- Ag in place of Ti at the (011) twin boundary in C54-phase TiSi$_{2}$, 0.88 solute atoms per nm², with a the shortest axis and c the longest: PBEsol + Landauer transport (remark: the same calculation in r2SCAN missed its lab check on pure metals' clean boundaries; may not be converged) specific resistance added to the clean boundary's 0.476 fΩ m², specific resistance 1.26 fΩ m², mean electron reflection probability 43.5 %, Landauer conductance per area 0.3455 ×10¹⁵ S/m²
- formation of Rh(acac)* and acac* from Rh(acac)2* on Rh(211), acac: acetylacetonate: r²SCAN+rVV10//rev-vdW-DF2 (remark: the same calculation in rev-vdW-DF2 missed its lab check; the slab's lower magnetic state isn't used) activation barrier from the adsorbed reactant 0.44 eV
- Pd2Si (P-62m), free-standing 0.65 nm thick (11-20) film, 10 atomic layers, unlike faces with the top one Pd-terminated and cut 0.44 Å above the next Pd layer, 300 K, current along [1-100]: DFT (r2SCAN) (remark: not checked against measurements) ballistic conductance per width (Fermi level shifted by -0.2 eV) 3.98 G₀/nm, ballistic conductance per width (Fermi level shifted by -0.1 eV) 3.92 G₀/nm, ballistic conductance per width (Fermi level shifted by +0.1 eV) 3.09 G₀/nm, ballistic conductance per width (Fermi level shifted by +0.2 eV) 2.51 G₀/nm
- 4H-SiC, La$_\text{Si}$ center, 4H polytype, quasi-cubic (k) Si site, charge -1, no free-carrier scattering, 1e20 defects/cm³, averaged over directions: HSE06 (partly with r²SCAN force constants) + T-matrix and Boltzmann transport (remark: the same calculation in r2SCAN missed its lab check on dopants that give free carriers; the defect's scattering is probably a little low; from a small supercell, whose images affect the defect strongly) reduction of the lattice thermal conductivity at 300 K 72 %, added thermal resistivity at 300 K 5.5 m K/kW
- Mo$_{3}$Re$_{2}$C (P4$_{1}$32, no. 213), r2SCAN structure: r²SCAN + Boltzmann transport with a constant mean free path (remark: this method missed its lab check; the bands' parts of the mean Hall coefficient nearly cancel, so unequal scattering could change even its sign) ordinary weak-field Hall coefficient at 295 K (negative if electron-like) -0.666 ×10⁻¹⁰ m³/C
- aqueous cleavage of the B-N bond of B(OH)2-NHBH2 (a cluster model of boron nitride) by H3PO4, 3 further explicit waters, etchant at 1 mol/L, associative path: ωB97M-V/SMD//B3LYP-D4 (remark: this method missed its lab check; the change with temperature is unreliable) Gibbs energy barrier at 80 °C (largest rise from the reactants or any minimum reached first) 102.6 kJ/mol, log10 of the Eyring rate per bond in s⁻¹ (80 °C, 1 mol/L of etchant) -2.3, Gibbs energy barrier at 160 °C (largest rise from the reactants or any minimum reached first) 119.3 kJ/mol, log10 of the Eyring rate per bond in s⁻¹ (160 °C, 1 mol/L of etchant) -1.4
- wurtzite Al0.67Sc0.33N with Mg on 8.33% of the cation sites and O on 8.33% of the anion sites, stress-free, one quasi-random Al28Sc16Mg4N44O4 cell, single domain: DFT (r2SCAN) (remark: not checked against measurements) elastic constant C11 292 GPa, elastic constant C12 146 GPa, elastic constant C13 129 GPa, elastic constant C33 182 GPa, elastic constant C44 102 GPa
- bare Cu(111), NH3 adsorbed on a full inhibitor layer of acetic acid (bound by AcOH → C2H3O2* + ½ H2; 6.7 per nm²), 1.48 nm² cell: r²SCAN+rVV10 (remark: this method missed its lab check on layers' densities and losses; includes a rearrangement of the surface) molecular adsorption energy (negative if bound) -0.54 eV
- a-SiO$_{2}$ with an OH site density of 4.1 sites/nm², reaction [C2H3O2]* + Ta(NMe2)5 → NMe2* + [C2H3O2]Ta(NMe2)4 (Ta(NMe2)5 = pentakis(dimethylamido)tantalum) at a full inhibitor layer of acetic acid (bound by AcOH + OH* → C2H3O2* + H2O; 3.4 per nm²), 1.45 nm² cell: r²SCAN+rVV10 (remark: not checked against measurements; one patch of a glass that a learned potential made; the slab has a lower form) reaction energy (from the separated reactants to the adsorbed products) -1.60 eV, reaction energy (from the separated reactants to the separated products) -0.82 eV
- a-In–Ga–Zn–O with cation ratio In:Ga:Zn = 2:1:3, Zn atom (bonded to 4 O at 1.90 to 2.17 Å), defect-free, quenched sample 1: LAK on r²SCAN geometries (remark: such values missed their lab check; a learned potential made the glass) quadrupole coupling C_Q of ⁶⁷Zn 29.2 MHz
- vacant O site in amorphous Ga–Zn oxide (Ga:Zn = 1:5), 150-atom sample no. 6: DD-PBE0 (remark: a learned potential made the glass; not checked against measurements; corrected for the glass's own relaxation) long-range migration barrier from the deepest site (charge +2) 1.31 eV
- NH$_{2}$/NH-terminated a-Si$_{3}$N$_{4}$ with 3.4 HF/nm² adsorbed (rearranged structure), 1.16 nm² cell: rev-vdW-DF2//r²SCAN+rVV10 (remark: a rebuilt layer, which a real surface needn't reach; one patch of a glass that a learned potential made) shift of the vacuum level from the unmodified surface (against the potential deep in the slab) 0.23 eV